Relaxed structures from a DFT study of Hf on Si's site next to Mg on Si's site in SiO2 (P3221)

They can include metastable forms, forms that only their symmetry keeps from distorting, and reference structures, such as a clean host or a free molecule. Many lattices were held, and may come from another functional. Learned potentials proposed many of the starting structures, and made any amorphous part.

A supercell with the defect (1 Hf, 1 Mg, 96 O and 46 Si atoms, charge -1, net moment 1 μB), relaxed in HSE06:
144
Lattice="-12.2981 4.2602 0 -2.4596 -12.7805 0 7.3788 4.2602 10.8321" pbc="T T T"
Si -8.637 -6.236 0.019
Si -1.134 -1.918 0.048
Si -8.539 2.305 0.027
Si -6.096 -1.968 0.065
O -12.038 -5.913 0.543
O -9.536 -1.88 0.63
O -4.741 -10.231 0.665
O -7.168 -6.061 0.652
O -2.269 -6.04 0.676
O -4.652 -1.688 0.709
O -7.117 2.571 0.734
O -2.225 -10.795 0.798
O -12.032 2.621 0.79
O -12.054 -2.474 1.045
O -4.708 -6.845 1.099
O -2.194 -2.52 1.112
O -4.694 1.7 1.097
O -9.567 1.785 1.148
O -9.637 -6.676 1.198
O -7.083 -2.55 1.205
Si -3.579 -10.754 1.646
Si -6.137 -6.591 1.779
Si -11.126 -6.458 1.766
Si -1.18 -6.512 1.76
Si -8.558 -2.339 1.821
Si -3.611 -2.227 1.814
Si -6.098 1.956 1.83
Si -10.982 2.035 1.868
O -1.445 0.546 2.218
O -6.654 -7.96 2.445
O -1.61 -7.909 2.435
O -11.653 -7.838 2.399
O -6.64 0.538 2.361
O -11.489 0.617 2.444
O -9.078 -3.709 2.486
O -4.174 -3.579 2.48
O -3.415 -9.735 2.883
O -5.985 -5.462 2.917
O -11.071 -5.355 2.945
O -1.077 -5.388 2.916
O -3.423 -1.086 2.931
O -8.51 -1.201 2.961
O 1.46 -1.191 3.09
O -5.939 2.976 3.075
Si -2.398 0.051 3.436
Si -2.538 -8.582 3.573
Si -10.048 -4.318 3.628
Si -5.062 -4.336 3.594
Si -0.14 -4.265 3.586
Si -7.489 -0.111 3.574
Si -7.471 -8.619 3.68
Si -9.921 4.261 3.689
O -3.198 1.337 3.933
O -3.521 -7.473 4.202
O -1.057 -3.11 4.228
O -8.432 -7.489 4.313
O -10.944 -3.158 4.294
O 1.386 1.105 4.338
O -6.051 -3.328 4.351
O -8.272 1.011 4.383
O -6.462 -0.801 4.602
O -1.516 -0.563 4.639
O -4.062 -4.973 4.685
O -1.608 -9.161 4.756
O -9.134 -5.017 4.752
O 0.762 -4.91 4.756
O -3.998 3.597 4.791
O -8.901 3.727 4.798
Si -1.091 -1.943 5.342
Si -3.339 2.195 5.311
Si -8.552 -6.353 5.447
Si -3.604 -6.357 5.36
Si 1.281 -6.275 5.425
Si -6.08 -2.12 5.413
Si 1.374 2.264 5.454
Hf -8.14 2.244 5.863
O -1.862 2.573 5.909
O -2.162 -6.124 6.035
O -9.556 -1.775 6.049
O 0.342 -1.725 6.033
O -7.101 -6.03 6.069
O -4.639 -1.873 6.065
O 2.845 2.531 6.06
O -6.387 3.119 6.3
O -4.07 1.343 6.401
O -4.637 -6.824 6.498
O -2.12 -2.386 6.499
O 0.297 -6.729 6.622
O -7.122 -2.496 6.584
O 0.458 1.826 6.71
O -7.068 5.976 6.65
O 2.679 -2.399 7.019
Si -6.063 -6.543 7.195
Si -1.179 -6.546 7.237
Si -8.587 -2.312 7.221
Si -3.558 -2.24 7.188
Si -1.06 2.056 7.206
Si 3.764 1.962 7.259
Si 1.149 -2.173 7.356
O -7.148 0.73 7.415
Mg -5.494 1.731 7.483
O 3.187 -7.979 7.811
O 3.16 0.578 7.847
O -1.636 -7.931 7.914
O -3.941 -3.652 7.867
O 0.541 -3.554 7.909
O -1.585 0.675 7.858
O -4.112 4.888 7.888
O -5.893 -5.378 8.302
O -3.521 -1.082 8.315
O 3.72 -5.516 8.438
O -1.212 -5.412 8.385
O -1.106 3.167 8.389
O 1.088 -1.006 8.479
O 3.829 3.042 8.462
O -5.974 3.106 8.676
Si -7.655 0.038 8.772
Si 2.287 -8.54 9.033
Si -4.97 -4.242 8.963
Si 2.211 0.01 9.039
Si -2.586 0.064 8.96
Si -0.32 -4.257 9.063
Si -5.032 4.304 9.095
Si -0.16 4.278 9.063
O -5.91 -3.055 9.494
O 1.351 -7.37 9.626
O -3.56 1.224 9.551
O -1.269 -3.152 9.744
O 3.783 -3.221 9.693
O -6.422 -0.505 9.725
O 1.403 1.217 9.714
O -5.87 5.544 9.698
O -1.052 5.465 9.682
O 3.151 -0.699 10.141
O 0.661 -4.894 10.173
O -4.133 -4.839 10.204
O -1.727 -0.589 10.169
O 5.696 3.713 10.227
O -3.992 3.764 10.241
O 0.714 3.658 10.267
Si -6.038 -1.845 10.552
Si 1.227 -6.265 10.8
Si 3.696 -2.067 10.797
Si -3.611 2.3 10.779
